Relaxed structures from a DFT study of B on C's site at the Si core of the 90° Shockley partial in SiC (F-43m)

They can include metastable forms and reference structures, such as a clean host or a free molecule. Learned potentials proposed many of the starting structures, and made any amorphous part.

The defect in the dipole's cell (BC287Si288, net moment 1 μB), relaxed in r2SCAN:
576
Lattice="15.0888 -15.1411 0.0158 16.9147 15.1411 -0.0209 0 0 12.3218" pbc="T T T"
C 12.057 -10.417 0.01
Si 13.839 -9.779 0.009
C 8.444 -7.888 0.015
C 13.825 -7.884 0.007
Si 15.609 -7.255 0.006
C 15.644 -5.364 0.006
C 20.928 -5.38 0.007
Si 22.7 -4.784 0.022
Si 6.602 -4.702 0.01
Si 12.086 -4.714 0.004
Si 17.432 -4.735 0.004
C 22.753 -2.899 0.024
C 27.847 -2.916 0.006
C 6.524 -2.81 0.003
C 12.185 -2.82 0.009
C 17.537 -2.846 0.002
Si 2.875 -2.201 0.007
Si 14.025 -2.197 0.007
C 2.623 -0.311 0.029
C 14.286 -0.313 0.009
Si 0.816 0.32 0.002
C 16.277 2.211 -0.001
C 27.272 2.156 0.004
Si 18.079 2.841 -0.005
Si 29.048 2.828 -0.007
Si 12.828 2.903 -0.001
C 18.154 4.732 0.001
C 23.55 4.679 0.028
C 12.87 4.769 0.005
Si 25.353 5.327 0.003
Si 14.632 5.379 0.002
Si 19.95 5.352 0.004
C 9.341 7.248 -0.004
C 19.966 7.25 0.001
C 14.638 7.257 0.005
Si 11.106 7.856 0.019
Si 16.401 7.887 -0.001
Si 21.756 7.883 0.006
C 11.082 9.718 0.047
C 16.364 9.774 -0.005
C 21.73 9.784 -0.005
Si 12.829 10.357 0.005
Si 18.128 10.407 -0.009
C 18.031 12.296 -0.018
Si 14.473 12.907 -0.019
Si 10.911 0.506 0.12
Si 23.545 2.754 0.064
Si 24.524 -2.322 0.17
C 25.058 -0.499 0.605
Si 8.793 0.527 1.084
C 26.593 -0.493 1.315
C 9.392 -2.76 1.45
C 8.46 2.348 1.441
C 13.058 -12.937 1.545
Si 14.82 -12.297 1.549
C 14.742 -10.408 1.548
C 20.04 -10.374 1.533
Si 16.51 -9.773 1.547
C 11.131 -7.891 1.547
C 16.493 -7.886 1.546
C 21.778 -7.881 1.539
Si 12.93 -7.254 1.548
Si 18.263 -7.252 1.545
C 12.964 -5.353 1.549
C 18.293 -5.37 1.544
C 7.545 -5.313 1.546
Si 20.067 -4.753 1.546
Si 9.364 -4.674 1.506
Si 14.77 -4.73 1.547
C 20.149 -2.869 1.54
C 14.875 -2.837 1.549
Si 16.693 -2.205 1.54
Si 11.309 -2.147 1.536
C 22.172 -0.382 1.489
C 16.934 -0.319 1.527
Si 18.759 0.31 1.499
Si 30.178 0.311 1.51
C 3.275 2.224 1.532
C 13.643 2.223 1.543
C 18.96 2.197 1.528
Si 15.423 2.85 1.541
Si 20.794 2.802 1.533
Si 5 2.896 1.51
Si 10.207 2.962 1.516
C 15.495 4.737 1.542
C 20.846 4.705 1.542
C 26.246 4.663 1.538
C 10.224 4.809 1.536
Si 6.703 5.403 1.508
Si 11.994 5.388 1.544
Si 17.275 5.366 1.54
C 22.666 7.244 1.548
C 17.29 7.257 1.54
Si 13.75 7.876 1.547
Si 19.07 7.886 1.54
C 13.715 9.752 1.548
C 19.038 9.782 1.534
Si 15.464 10.396 1.536
Si 20.818 10.42 1.533
C 15.373 12.281 1.523
Si 17.112 12.928 1.521
C 16.894 14.82 1.517
Si 11.133 -9.806 1.551
Si 23.548 -7.29 1.55
Si 7.544 -7.241 1.557
C 23.543 -5.443 1.559
Si 25.293 -4.836 1.625
C 3.821 -2.821 1.55
Si 21.924 -2.272 1.553
Si 26.967 -2.329 1.554
Si 5.608 -2.17 1.564
C 5.358 -0.273 1.601
C 11.725 -0.286 1.593
Si 3.49 0.339 1.558
Si 13.482 0.332 1.564
Si 26.272 2.725 1.551
Si 22.654 5.323 1.566
C 11.991 7.25 1.556
C 25.264 -2.993 1.715
C 24.386 2.106 1.656
Si 23.921 0.232 1.868
B 8.918 -0.285 2.87
Si 8.518 -2.176 3.034
C 29.282 -0.337 3.009
Si 21.34 0.267 3.018
Si 27.405 0.264 2.962
Si 7.608 2.945 3.011
C 7.588 4.8 3.045
C 15.725 -12.928 3.087
Si 17.475 -12.288 3.089
C 12.054 -10.425 3.088
C 17.401 -10.405 3.086
Si 13.837 -9.783 3.086
Si 19.156 -9.764 3.08
C 8.442 -7.891 3.096
C 13.825 -7.888 3.086
C 19.135 -7.891 3.083
Si 15.609 -7.257 3.085
Si 20.897 -7.273 3.081
Si 10.236 -7.236 3.084
C 15.645 -5.367 3.084
C 20.904 -5.416 3.085
C 10.254 -5.31 3.073
Si 22.67 -4.844 3.092
Si 6.634 -4.673 3.092
Si 12.075 -4.703 3.087
Si 17.431 -4.736 3.083
C 22.676 -3.019 3.089
C 27.85 -2.901 3.101
C 12.154 -2.803 3.096
C 17.534 -2.849 3.08
C 6.604 -2.74 3.091
Si 2.871 -2.205 3.086
Si 14.014 -2.191 3.091
Si 19.324 -2.224 3.077
C 2.638 -0.312 3.082
C 14.288 -0.308 3.11
C 19.546 -0.336 3.056
Si 0.831 0.321 3.068
Si 16.098 0.322 3.085
Si 10.823 0.393 3.097
C 16.283 2.21 3.078
C 21.659 2.154 3.096
C 27.247 2.162 3.064
C 5.859 2.326 3.063
C 11.014 2.272 3.065
Si 18.085 2.838 3.073
Si 29.037 2.818 3.059
Si 12.791 2.866 3.078
C 12.85 4.745 3.085
C 18.157 4.731 3.078
C 23.546 4.677 3.128
Si 25.353 5.323 3.086
Si 9.349 5.407 3.074
Si 14.621 5.367 3.082
Si 19.954 5.352 3.082
C 14.631 7.248 3.085
C 9.34 7.259 3.083
C 19.972 7.255 3.079
Si 11.11 7.852 3.102
Si 16.397 7.883 3.08
Si 21.765 7.891 3.084
C 11.092 9.703 3.129
C 16.361 9.77 3.076
C 21.749 9.805 3.074
Si 12.829 10.36 3.094
Si 18.125 10.404 3.072
C 18.028 12.294 3.063
Si 14.467 12.917 3.055
Si 6.05 0.486 3.176
Si 23.534 2.755 3.185
Si 24.357 -2.347 3.267
C 23.845 -0.514 3.731
C 22.305 -0.502 4.404
Si 8.194 0.549 4.419
C 26.736 -0.38 4.546
C 13.044 -12.94 4.62
Si 14.814 -12.302 4.625
C 14.738 -10.411 4.627
C 20.04 -10.372 4.626
Si 11.152 -9.784 4.629
Si 16.507 -9.776 4.625
C 11.141 -7.878 4.623
C 16.49 -7.889 4.625
C 21.78 -7.878 4.621
Si 18.26 -7.256 4.622
Si 23.549 -7.279 4.638
Si 7.543 -7.243 4.638
Si 12.935 -7.249 4.624
C 12.97 -5.353 4.621
C 18.288 -5.377 4.623
C 23.545 -5.425 4.645
C 7.544 -5.318 4.633
Si 20.06 -4.766 4.623
Si 9.361 -4.678 4.63
Si 14.773 -4.73 4.623
C 20.135 -2.893 4.621
C 3.807 -2.837 4.624
C 9.385 -2.763 4.633
C 14.881 -2.841 4.623
Si 21.906 -2.328 4.611
Si 26.961 -2.271 4.631
Si 5.58 -2.175 4.624
Si 11.275 -2.15 4.645
Si 16.695 -2.205 4.62
C 16.936 -0.32 4.62
Si 3.447 0.334 4.629
Si 13.427 0.341 4.644
Si 18.74 0.313 4.602
Si 30.158 0.308 4.568
C 3.272 2.225 4.615
C 13.634 2.224 4.621
C 18.948 2.203 4.616
C 8.443 2.362 4.588
Si 15.422 2.846 4.617
Si 20.775 2.816 4.621
Si 26.342 2.805 4.636
Si 4.999 2.901 4.619
Si 10.206 2.929 4.61
C 15.493 4.735 4.622
C 20.839 4.716 4.627
C 26.281 4.708 4.621
C 10.22 4.787 4.614
Si 22.647 5.335 4.649
Si 6.705 5.403 4.595
Si 11.989 5.381 4.628
Si 17.275 5.363 4.619
C 11.99 7.244 4.639
C 17.289 7.254 4.62
C 22.662 7.25 4.63
Si 13.75 7.871 4.627
Si 19.069 7.882 4.619
C 13.718 9.745 4.627
C 19.035 9.776 4.613
Si 15.464 10.397 4.615
Si 20.814 10.412 4.613
C 15.372 12.287 4.601
Si 17.113 12.93 4.6
C 16.896 14.823 4.579
Si 25.302 -4.824 4.684
C 25.279 -2.973 4.74
C 5.222 -0.294 4.657
C 11.565 -0.261 4.689
C 24.56 2.14 4.741
Si 24.99 0.259 4.953
C 7.814 -0.289 6.042
Si 21.513 0.259 6.048
Si 8.323 -2.152 6.108
C 19.633 -0.339 6.102
C 29.365 -0.34 6.123
Si 27.57 0.263 6.08
C 21.691 2.156 6.137
Si 7.588 2.96 6.127
C 7.578 4.808 6.139
C 18.033 12.298 6.145
Si 14.473 12.908 6.142
C 15.717 -12.928 6.165
Si 17.466 -12.287 6.167
C 12.058 -10.417 6.17
C 17.4 -10.4 6.165
Si 13.839 -9.779 6.169
Si 19.153 -9.745 6.159
C 8.444 -7.888 6.178
C 13.825 -7.884 6.167
C 19.14 -7.872 6.161
Si 15.609 -7.255 6.166
Si 20.908 -7.252 6.162
Si 10.243 -7.247 6.166
C 15.645 -5.364 6.166
C 20.928 -5.379 6.166
C 10.272 -5.34 6.156
Si 22.7 -4.784 6.183
Si 6.601 -4.704 6.172
Si 12.087 -4.715 6.161
Si 17.432 -4.735 6.163
C 22.753 -2.899 6.185
C 27.847 -2.915 6.167
C 6.525 -2.811 6.169
C 12.187 -2.821 6.157
C 17.537 -2.846 6.161
Si 2.878 -2.201 6.169
Si 14.027 -2.197 6.161
Si 19.335 -2.221 6.152
C 2.637 -0.31 6.177
C 14.291 -0.313 6.162
Si 0.822 0.321 6.155
Si 16.09 0.322 6.151
Si 6.053 0.361 6.192
C 16.278 2.211 6.158
C 27.272 2.156 6.165
C 5.881 2.256 6.151
C 11.076 2.356 6.159
Si 18.08 2.841 6.155
Si 23.545 2.754 6.226
Si 29.048 2.828 6.152
Si 12.829 2.903 6.163
C 18.154 4.732 6.161
C 23.55 4.679 6.189
C 12.87 4.769 6.168
Si 25.353 5.327 6.165
Si 9.347 5.399 6.154
Si 14.632 5.38 6.164
Si 19.95 5.352 6.165
C 9.341 7.251 6.161
C 14.638 7.257 6.167
C 19.966 7.25 6.163
Si 11.106 7.857 6.182
Si 16.402 7.888 6.161
Si 21.756 7.882 6.167
C 11.083 9.719 6.209
C 16.364 9.775 6.156
C 21.73 9.784 6.157
Si 12.829 10.357 6.166
Si 18.128 10.407 6.153
Si 24.524 -2.322 6.331
Si 10.915 0.509 6.297
C 25.058 -0.499 6.766
Si 8.821 0.516 7.363
C 26.593 -0.493 7.476
C 9.412 -2.738 7.618
C 22.172 -0.382 7.65
C 8.453 2.33 7.64
C 13.058 -12.937 7.704
Si 14.82 -12.297 7.708
C 14.742 -10.408 7.707
C 20.032 -10.364 7.691
Si 11.135 -9.807 7.712
Si 16.509 -9.772 7.706
C 11.133 -7.892 7.709
C 16.493 -7.886 7.705
C 21.775 -7.873 7.701
Si 12.931 -7.255 7.708
Si 18.263 -7.252 7.704
Si 23.547 -7.287 7.713
Si 7.547 -7.235 7.72
C 12.966 -5.353 7.708
C 18.293 -5.37 7.704
C 23.543 -5.441 7.721
C 7.551 -5.302 7.709
Si 20.066 -4.752 7.706
Si 9.37 -4.668 7.672
Si 14.771 -4.73 7.707
C 20.149 -2.868 7.7
C 3.824 -2.818 7.715
C 14.876 -2.836 7.707
Si 21.924 -2.271 7.714
Si 26.967 -2.328 7.715
Si 11.338 -2.152 7.687
Si 16.694 -2.205 7.7
Si 5.608 -2.148 7.728
C 11.756 -0.297 7.748
C 16.935 -0.318 7.686
Si 3.478 0.341 7.722
Si 13.501 0.329 7.718
Si 18.76 0.31 7.659
Si 30.179 0.311 7.668
C 3.262 2.227 7.692
C 13.65 2.221 7.703
C 18.961 2.198 7.689
Si 26.272 2.725 7.712
Si 20.796 2.803 7.694
Si 4.981 2.908 7.678
Si 15.427 2.85 7.702
Si 10.206 2.955 7.691
C 15.497 4.737 7.704
C 20.847 4.708 7.703
C 26.247 4.663 7.7
C 10.222 4.803 7.702
Si 22.655 5.326 7.728
Si 6.695 5.414 7.674
Si 11.992 5.385 7.707
Si 17.276 5.367 7.702
C 11.991 7.248 7.718
C 22.668 7.249 7.71
C 17.291 7.258 7.702
Si 13.75 7.875 7.708
Si 19.072 7.889 7.701
C 13.715 9.751 7.709
C 19.041 9.785 7.696
Si 15.464 10.396 7.697
Si 20.821 10.426 7.696
C 15.373 12.281 7.683
Si 17.112 12.929 7.682
C 16.896 14.821 7.671
Si 25.292 -4.835 7.787
C 5.319 -0.26 7.77
C 24.386 2.106 7.817
C 25.264 -2.992 7.876
Si 23.921 0.232 8.029
C 9.108 -0.277 9.061
Si 27.406 0.264 9.123
C 15.717 -12.928 9.248
C 12.055 -10.426 9.249
C 17.397 -10.403 9.247
Si 13.838 -9.784 9.247
Si 19.15 -9.759 9.242
C 13.826 -7.888 9.247
C 19.132 -7.887 9.244
Si 15.609 -7.257 9.246
Si 20.894 -7.267 9.242
Si 10.239 -7.235 9.245
C 15.646 -5.366 9.246
C 20.903 -5.412 9.246
C 10.259 -5.307 9.234
Si 12.081 -4.704 9.248
Si 17.431 -4.736 9.244
C 17.533 -2.848 9.242
Si 2.867 -2.201 9.248
Si 19.324 -2.223 9.238
Si 8.606 -2.105 9.188
C 2.62 -0.309 9.243
C 19.545 -0.335 9.218
C 29.284 -0.336 9.169
Si 0.824 0.321 9.228
Si 16.105 0.323 9.246
Si 21.34 0.268 9.179
C 11.02 2.241 9.223
C 16.287 2.212 9.239
C 27.248 2.162 9.224
C 5.821 2.357 9.226
Si 18.088 2.84 9.234
Si 29.037 2.817 9.22
Si 12.794 2.857 9.238
Si 7.577 2.958 9.18
C 12.849 4.738 9.245
C 18.161 4.734 9.239
C 7.579 4.811 9.205
Si 25.355 5.325 9.247
Si 9.343 5.406 9.236
Si 14.621 5.364 9.243
Si 19.958 5.356 9.243
C 14.63 7.245 9.246
C 9.339 7.258 9.244
C 19.978 7.263 9.24
Si 16.397 7.882 9.241
Si 21.773 7.902 9.245
C 16.361 9.769 9.237
C 21.764 9.826 9.236
Si 18.125 10.404 9.234
C 18.026 12.293 9.224
Si 14.467 12.916 9.215
Si 17.466 -12.287 9.251
C 8.444 -7.888 9.257
Si 22.669 -4.842 9.253
Si 6.654 -4.64 9.254
C 22.676 -3.017 9.25
C 27.85 -2.902 9.262
C 12.165 -2.805 9.257
C 6.648 -2.669 9.251
Si 14.023 -2.191 9.252
C 14.298 -0.307 9.271
Si 10.876 0.349 9.256
C 21.659 2.156 9.257
Si 23.535 2.756 9.346
C 23.548 4.679 9.289
Si 11.108 7.851 9.263
C 11.092 9.703 9.29
Si 12.828 10.36 9.255
Si 24.357 -2.346 9.428
Si 6.009 0.504 9.361
C 23.845 -0.513 9.893
Si 8.101 0.516 10.385
C 22.305 -0.502 10.565
C 26.737 -0.38 10.707
Si 30.156 0.308 10.73
C 8.439 2.325 10.705
C 16.892 14.823 10.743
C 13.043 -12.94 10.783
Si 14.813 -12.302 10.788
C 14.738 -10.411 10.789
C 20.031 -10.362 10.791
Si 11.153 -9.784 10.789
Si 16.507 -9.775 10.788
C 11.143 -7.878 10.783
C 16.49 -7.889 10.787
C 21.777 -7.873 10.782
Si 18.26 -7.256 10.785
Si 23.547 -7.278 10.799
Si 7.546 -7.236 10.797
Si 12.936 -7.249 10.786
C 12.971 -5.352 10.785
C 18.287 -5.376 10.786
C 23.544 -5.424 10.806
C 7.551 -5.305 10.793
Si 20.06 -4.765 10.785
Si 25.301 -4.824 10.845
Si 9.367 -4.667 10.786
Si 14.774 -4.729 10.786
C 20.135 -2.892 10.782
C 3.808 -2.834 10.781
C 14.881 -2.84 10.788
C 9.405 -2.738 10.782
Si 21.906 -2.328 10.772
Si 26.961 -2.272 10.792
Si 11.296 -2.153 10.814
Si 16.695 -2.205 10.784
Si 5.577 -2.147 10.786
C 5.16 -0.283 10.828
C 16.936 -0.319 10.784
Si 3.419 0.333 10.799
Si 13.44 0.34 10.808
Si 18.74 0.314 10.765
C 3.256 2.228 10.78
C 13.64 2.223 10.782
C 18.949 2.204 10.778
Si 15.425 2.847 10.778
Si 20.776 2.818 10.782
Si 26.343 2.805 10.797
Si 4.979 2.911 10.777
Si 10.196 2.906 10.758
C 15.495 4.735 10.782
C 20.84 4.718 10.788
C 26.282 4.708 10.782
C 10.216 4.772 10.769
Si 22.649 5.338 10.809
Si 6.697 5.41 10.754
Si 11.985 5.373 10.787
Si 17.276 5.364 10.78
C 11.988 7.239 10.799
C 17.29 7.255 10.78
C 22.665 7.256 10.79
Si 13.749 7.868 10.788
Si 19.071 7.884 10.78
C 13.717 9.743 10.788
C 19.037 9.778 10.773
Si 15.463 10.396 10.776
Si 20.816 10.418 10.773
C 15.371 12.286 10.762
Si 17.111 12.93 10.761
C 25.279 -2.972 10.9
C 11.589 -0.268 10.851
C 24.56 2.14 10.901
Si 24.99 0.259 11.114
C 7.813 -0.288 12.061
Si 21.513 0.259 12.209
Si 27.57 0.263 12.241
C 15.715 -12.928 12.331
Si 17.465 -12.287 12.332
C 17.399 -10.4 12.33
Si 19.152 -9.745 12.325
C 19.14 -7.872 12.326
Si 20.908 -7.253 12.324
Si 10.243 -7.246 12.324
C 10.272 -5.339 12.311
Si 19.335 -2.221 12.315
Si 8.32 -2.14 12.255
C 19.633 -0.339 12.264
C 29.364 -0.34 12.286
Si 16.088 0.322 12.317
Si 6.056 0.356 12.316
C 21.691 2.156 12.298
C 5.88 2.254 12.297
C 11.078 2.354 12.31
Si 7.59 2.95 12.252
C 7.578 4.803 12.283
Si 9.346 5.395 12.307
